Simulation summary

Task: estimate the PBEsol result for Ti2TaZrN4 (space group I4/mmm).
Answer: electronic density of states near the Fermi level (within about 0.2 eV) 0.418 states/eV per atom, Voigt–Reuss–Hill shear modulus 181.1 GPa, Young's modulus E in the Hill approximation 453.3 GPa, single-crystal elastic constant C11 671.8 GPa, single-crystal elastic constant C12 115.4 GPa and single-crystal elastic constant C13 118.9 GPa

Task: estimate the MS2 result for AlMo (space group P6_3/mmc).
Answer: electronic density of states near the Fermi level (within about 0.2 eV) 0.618 states/eV per atom and average vF 6.138 10⁵ m/s

Q: What does LDA give for CoGe2Hf (space group P4/nmm) (+4.5% biaxial strain in the (110) plane)?
A: The electronic density of states near the Fermi level (within about 0.2 eV) is 0.564 states/eV per atom.

Q: What does WC give for AgAu2Zn (space group P4/mmm) (at 8 GPa)?
A: The electronic density of states near the Fermi level (within about 0.2 eV) is 0.262 states/eV per atom and the average vF is 12.05 10⁵ m/s.

Task: estimate the PBEsol result for Ti2NbAl2 (space group Amm2) (on the lattice of Ti2VAl2).
Answer: electronic density of states near the Fermi level (within about 0.2 eV) 0.832 states/eV per atom, isotropically averaged Drude plasma energy 3.202 eV and ρ0λ averaged over transport directions 14.43 10⁻¹⁶ Ω m²

Task: estimate the rSCAN result for CGaNb2 (space group R3m).
Answer: electronic density of states near the Fermi level (within about 0.2 eV) 0.382 states/eV per atom and average vF 4.939 10⁵ m/s

Task: estimate the r²SCAN+D4 result for AsAuSb (space group P3m1).
Answer: electronic density of states near the Fermi level (within about 0.2 eV) 0.404 states/eV per atom

Q: What does r²SCAN+D3(BJ)-ATM give for V2GaN (space group P63/mmc)?
A: The electronic density of states near the Fermi level (within about 0.2 eV) is 0.761 states/eV per atom.

Q: What does r²SCAN+rVV10+SOC give for Hf2Sn (space group I4/mcm)?
A: The electronic density of states near the Fermi level (within about 0.2 eV) is 0.368 states/eV per atom.

Task: estimate the HISS result for RhTi2 (space group I4/mmm) (-3.6% biaxial strain in the (001) plane) (remark: doubtful: the average over energy may be far from the value at the Fermi level itself, and can even change the other way).
Answer: electronic density of states near the Fermi level (within about 0.2 eV) 0.347 states/eV per atom

Task: estimate the vdW-DF3-opt2 result for AuCd-type MoPt (+3.6% shear strain between [010] and [001]).
Answer: electronic density of states near the Fermi level (within about 0.2 eV) 0.746 states/eV per atom, average vF 3.707 10⁵ m/s, E_strained − E_unstrained 8.127 meV atom⁻¹ and stress in shear 4.733 GPa

Q: What does mBEEF give for MoNb4 (space group I4/m)?
A: The electronic density of states near the Fermi level (within about 0.2 eV) is 1.141 states/eV per atom.

Task: estimate the r²SCAN+D3(BJ) result for PtS2Se2V (space group P3m1).
Answer: electronic density of states near the Fermi level (within about 0.2 eV) 0.395 states/eV per atom, DOS spin polarization near EF 70.71 % and highest spin moment of any atom 1.385 μ_B

Q: What does r²SCAN+SOC give for BLi (space group P6_3/mmc) (on the lattice of IrB)?
A: The electronic density of states near the Fermi level (within about 0.2 eV) is 0.412 states/eV per atom and the average vF is 6.228 10⁵ m/s.

Task: estimate the r²SCAN+SOC result for As2Os3 (space group P-3m1).
Answer: electronic density of states near the Fermi level (within about 0.2 eV) 0.709 states/eV per atom

Task: estimate the MVS result for IrO6RhSr (space group P312).
Answer: electronic density of states near the Fermi level (within about 0.2 eV) 0.512 states/eV per atom, DOS spin polarization near EF 59.45 % and highest spin moment of any atom 1.030 μ_B